Simulation summary

When Na2Li3(N3)5 (C2/m) is calculated with HSE, the calculated band-gap energy is 5.00 eV.